First-principles data

tetragonal strontium molybdate, As on the Mo site ($\mathrm{As_{Mo}}$), 1 in every 4 substituted by hybrid DFT (HSE06) (remark: doubtful: it includes the strain energy of another functional's geometry) -> substitution energy 5.4 eV
Au3Ag2In3 (C2/m), Pb substituting for In (next to 4 Ag and 6 Au), 1 in 9 by MACE-MPA-0 (machine-learned potential) -> substitution energy 0.5 eV
Ta3B2 (P4/mbm), Zn substituting for Ta (6-fold site), 1 in 18 by r²SCAN+rVV10 -> substitution energy 3.8 eV
In5GaSe3S3 (P3m1), Pb substituting for Ga, 1 in 4 by SOGGA (remark: doubtful: it includes the strain energy of another functional's geometry) -> substitution energy 1.4 eV
4H-zinc(II) sulfide, Ca on the Zn site ($\mathrm{Ca_{Zn}}$) (site 2 of 2), 1 in every 16 substituted by DFT (r2SCAN) -> substitution energy -1.5 eV
La$_{2}$AuIn$_{8}$ (P4/mmm), Gd on the La site ($\mathrm{Gd_{La}}$), 1 in every 8 substituted by DFT (PBEsol) -> substitution energy 0.2 eV
Sc4InAlN6 (P3m1), P substituting for N (site 1 of 6), 1 in 24 by MACE-MPA-0+D3(BJ) (machine-learned potential) -> substitution energy 3.5 eV
Cu3SbSe4 (Pmn21), Te substituting for Se (site 1 of 3), 1 in 16 by r²SCAN+SOC (remark: doubtful: it includes the strain energy of another functional's geometry) -> substitution energy 0.4 eV
vanadium diboride (VB$_{2}$) (P-3m1), Te on the B site ($\mathrm{Te_{B}}$), 1 in every 36 substituted by hybrid DFT (HSE06) -> substitution energy 12.6 eV
tetragonal zircon BiVO4 (I41/amd), W substituting for V, 1 in 6 by DFT (PBEsol) -> substitution energy 2.1 eV
Ti$_{4}$Ni$_{2}$O (Fd-3m), Hf on the Ti site ($\mathrm{Hf_{Ti}}$) (16-fold site), 1 in every 16 substituted by hybrid DFT (HSE06) (remark: doubtful) -> substitution energy 0.2 eV
Sr$_{2}$CaCu$_{2}$ (P4/mbm), La on the Ca site ($\mathrm{La_{Ca}}$), 1 in every 6 substituted by r²SCAN+SOC (remark: doubtful: it includes the strain energy of another functional's geometry) -> substitution energy 0.2 eV
Pb$_{5}$Sn$_{2}$Se$_{2}$Te$_{5}$ (Cm), Ge on the Sn site ($\mathrm{Ge_{Sn}}$) (next to 3 Se and 3 Te), 1 in every 6 substituted by SevenNet-0 (machine-learned potential) -> substitution energy 0.6 eV
CaPd2PAs (I4mm), Si substituting for As, 1 in 9 by DFT (r2SCAN) -> substitution energy -0.3 eV
hP12-WB2 (P63/mmc), V substituting for W, 1 in 16 by PET-OMat-S (machine-learned potential) -> substitution energy -1.2 eV
Ca4Cu (Cc), Ag substituting for Cu, 1 in 6 by optB88-vdW (remark: doubtful: it includes the strain energy of another functional's geometry) -> substitution energy -0.4 eV
Mg$_{5}$Zn$_{3}$O$_{8}$ (I4/mmm), Cd on the Mg site ($\mathrm{Cd_{Mg}}$) (site 2 of 2), 1 in every 10 substituted by hybrid DFT (HSE06) -> substitution energy 4.3 eV
BaGa$_{4}$ (I4/mmm), La on the Ba site ($\mathrm{La_{Ba}}$), 1 in every 5 substituted by DFT (PBEsol) -> substitution energy -0.2 eV
HfIrAl2 (Cmcm), Au substituting for Ir, 1 in 8 by MACE-MPA-0 (machine-learned potential) -> substitution energy 1.1 eV
MgCdS2 (P-4m2), Au substituting for Mg, 1 in 8 by PBEsol+D3(BJ) (remark: doubtful: it includes the strain energy of another functional's geometry) -> substitution energy 4.2 eV
HfPdAgIn (F-43m), Cd on the In site ($\mathrm{Cd_{In}}$), 1 in every 8 substituted by PET-OMAD-S (machine-learned potential) -> substitution energy 0.2 eV
WPd$_{12}$ (Im-3), Zn on the Pd site ($\mathrm{Zn_{Pd}}$), 1 in every 24 substituted by SOGGA (remark: doubtful: it includes the strain energy of another functional's geometry) -> substitution energy -1.0 eV
δ′-Ti2N (I41/amd), Ge substituting for Ti, 1 in 20 by SevenNet-0 (machine-learned potential) -> substitution energy 2.2 eV
Mg$_{2}$Cd$_{2}$Se$_{3}$Te (C2), S on the Se site ($\mathrm{S_{Se}}$) (site 2 of 2), 1 in every 12 substituted by hybrid DFT (HSE06) (remark: doubtful: it includes the strain energy of another functional's geometry) -> substitution energy 0.0 eV